Calculated properties

We ran rVV10 on a 2D slab of TeSe2 (space group R-3m, #166) (1 ML) and found that its directional harmonic mean hole mass ⟨1/mh*⟩⁻¹ is 0.668 m0.
When Sn4AuSb (space group C2/c, #15) is calculated with DFT (PBEsol), the ΔEf is 0.0 eV/atom.
When ordered Ta1.5Nb1.5In (space group I4mm, #107) is calculated with DFT (r2SCAN), the B0 is 159 GPa.
We ran DFT (PBEsol) on ordered Hf0.5Ti1.5Al (space group P-3m1, #164) and found that its ΔEf is -0.3 eV/atom.
We ran PET-MAD-S 1.6 (machine-learned potential) on the point defect N_S (site 1 of 2) in Nb2S (space group C2/m, #12) (1 in every 12 substituted) and found that its substitution energy E_sub is 1.4 eV.
When the (101) surface of SrAl2Te4 (space group P4/nbm) (7.7 Å film) is calculated with r2SCAN+rVV10, the conduction band minimum below the vacuum level is 3.5 eV.
We ran HISS on Ba4PdCuZn2 (space group P-6m2) and found that its DOS within ~0.4 eV of EF is 0.734 states/eV per atom.
We ran DFT (r2SCAN) on Cs2Tl3Br5 (space group C2/m) and found that its unit-cell parameter a is 17.52 angstrom, its lattice parameter b is 4.780 angstrom and its cell length c is 12.46 angstrom.